First-principles data

Ti3Ta4SiC4 (space group P3m1), Hf substituting for Ta (site 1 of 4), 1 in 16 by SOGGA11 (remark: doubtful: it includes the strain energy of another functional's geometry) → substitution energy -0.51 eV
Mg2Pd3Cu3 (space group Pmmm, No. 47), Zn(Cu) center (next to 4 Cu, 4 Mg and 4 Pd), 1 in 12 by PBEsol → substitution energy -0.34 eV
IrIn3 (space group P42/mnm), Ag substituting for In (8-fold site), 1 in 24 by vdW-DF-C09 (remark: doubtful: it includes the strain energy of another functional's geometry) → substitution energy 0.12 eV
CaLa2Zn3 (space group P4/mmm), Li substituting for Zn (next to 4 Ca and 4 La), 1 in 12 by PBEsol → substitution energy 0.48 eV
MgCd3Se3Te (space group P3m1, No. 156), As(Se) center (site 3 of 3), 1 in 12 by LDA (remark: doubtful: it includes the strain energy of another functional's geometry) → substitution energy 1.72 eV
NbRhCu4 (space group F-43m, No. 216), Ir(Rh) center, 1 in 4 by PBEsol → substitution energy -0.04 eV
Ca3Gd4O9 (space group R3, No. 146), Sr(Ca) center (site 3 of 3), 1 in 6 by r2SCAN (remark: doubtful: it includes the strain energy of another functional's geometry) → substitution energy 0.19 eV
Ba3ScIr2O9 (space group P-3m1, No. 164), Y(Ba) center (site 1 of 2), 1 in 6 by vdW-DF-C09 (remark: doubtful: it includes the strain energy of another functional's geometry) → substitution energy -1.04 eV
Ca2NiSn2 (space group C2/m, No. 12), As(Sn) center (9-fold site), 1 in 12 by r2SCAN → substitution energy -1.06 eV
Zr3Se2Te4 (space group P-3m1, No. 164), Sn(Zr) center (next to 6 Te), 1 in 12 by r2SCAN (remark: doubtful: it includes the strain energy of another functional's geometry) → substitution energy 3.34 eV
MgSnPAs (space group I2_12_12_1, No. 24), Ca(Mg) center, 1 in 10 by AM05 (remark: doubtful: it includes the strain energy of another functional's geometry) → substitution energy -0.52 eV
Ca2YCu4Ge4 (space group C2/m), Hf substituting for Ca, 1 in 6 by r2SCAN+rVV10 (remark: doubtful: it includes the strain energy of another functional's geometry) → substitution energy -0.38 eV
LaY2Ni4Zn2 (space group C2/m, No. 12), Sc(Y) center, 1 in 8 by AM05 (remark: doubtful: it includes the strain energy of another functional's geometry) → substitution energy 0.01 eV
La2Zn2AsSbO2 (space group P4mm, No. 99), Cd(Zn) center, 1 in 8 by PBEsol → substitution energy 0.26 eV
NbSe2 (space group P6_3/mmc, No. 194), Al(Nb) center (site 1 of 2), 1 in 12 by r2SCAN+D3(BJ) → substitution energy 1.17 eV
Y5Rh2Au (space group Fmmm), Pd substituting for Au, 1 in 4 by PET-OMAD-S (machine-learned potential) → substitution energy 0.13 eV
Cs3RbHg2Sn2 (space group Pm, No. 6), Ba(Rb) center, 1 in 4 by r2SCAN (remark: doubtful) → substitution energy -0.23 eV
Cu3Au-type Ni3Sn, Na(Ni) center, 1 in 24 by PET-OMat-S (machine-learned potential) → substitution energy 1.68 eV
LaPtAs (space group P-6m2, No. 187), Ba(La) center, 1 in 12 by PBEsol → substitution energy 1.11 eV
CrTi2MoN4 (space group P3m1), Co substituting for Cr, 1 in 4 by PET-OMat-S (machine-learned potential) → substitution energy 2.13 eV
Ta3Ir (space group Pm-3n, No. 223), Ti(Ta) center, 1 in 24 by mBEEF (remark: doubtful: it includes the strain energy of another functional's geometry) → substitution energy -0.29 eV
Ag5Cu4 (space group R3), Li substituting for Ag (site 1 of 3), 1 in 20 by PBEsol → substitution energy -0.47 eV
chalcopyrite AgGaTe2, Li(Ga) center, 1 in 8 by PBEsol+D3(BJ) (remark: doubtful: it includes the strain energy of another functional's geometry) → substitution energy 0.20 eV
NbW6Mo (space group Cmmm, No. 65), Ta(Nb) center, 1 in 4 by r2SCAN → substitution energy -0.13 eV
MoNi5 (space group Cmmm, No. 65), Pd(Ni) center (site 3 of 3), 1 in 30 by r2SCAN+rVV10 (remark: doubtful: it includes the strain energy of another functional's geometry) → substitution energy 0.14 eV
TiCoSi (space group P31m), Rh substituting for Ti, 1 in 9 by r2SCAN+SOC → substitution energy 0.54 eV
CaLaBi6 (space group P4/mmm, No. 123), In(Bi) center (next to 8 Bi and 4 Ca), 1 in 24 by r2SCAN (remark: doubtful) → substitution energy -0.06 eV
WC-type NbN, As(Nb) center, 1 in 18 by r2SCAN → substitution energy 5.40 eV
Ta3Nb4 (space group I4/mmm, No. 139), Zr(Ta) center (site 1 of 2), 1 in 15 by HSE06 → substitution energy 0.53 eV
Mg2Cd2ZnTe5 (space group Cm, No. 8), Sb(Te) center (site 1 of 5), 1 in 15 by PBEsol → substitution energy 2.12 eV
MgHOF (space group Pnma, No. 62), Cl(O) center, 1 in 8 by PBEsol → substitution energy 6.19 eV
Co3Se4O10Cl2 (space group C2/m, No. 12), Li(Co) center (site 1 of 2), 1 in 6 by vdW-DF2 (remark: doubtful: it includes the strain energy of another functional's geometry) → substitution energy -3.34 eV